Calculated properties

We ran hybrid DFT (HSE06) on Ba5Ga6 [P-6m2] (on the lattice of Ba5Al6) and found that its compression modulus is 24 GPa.
When HfCrIr6 [P4/mmm] is calculated with DFT (r2SCAN) (remark: doubtful), the mean atomic volume is 14.6 Å^3/atom.
We ran HLE17 on potassium carbodiimide [C2/m] and found that its electron effective mass m* is 0.73 mₑ.
We ran DFT (PBEsol) on Li2AgAsSeS3 [Cm] (+2.4% biaxial strain in (100), no Poisson relaxation) and found that its strain energy is 6.201 meV per atom and its half-trace of the in-plane stress tensor (compression negative) is 1.987 GPa.
When AgCu2PO4 [I-42m] is calculated with DFT (r2SCAN), the mass per unit volume is 5.827 g/cm³, the avg. NN distance rNN is 1.796 Å, the lattice parameter a is 5.030 Å, the c lattice constant is 7.434 Å and the average distance from the O site to its 4 nearest neighbors is 2.047 Å.
We ran DFT (PBEsol) on Sr2Mo3O8 [C2/m] (remark: doubtful: two programs disagree under PBEsol) and found that its R at 589 nm is 25.07 % and its imaginary refractive index (589 nm) is 1.261.
When Ag2AuAl [P4/mmm] is calculated with PET-OMAD-S (machine-learned potential), the compression modulus is 120 GPa.
We ran PET-OMat-S (machine-learned potential) on Ag2HfSe3 [C2/m] and found that its mean atomic volume is 24.6 Å^3/atom.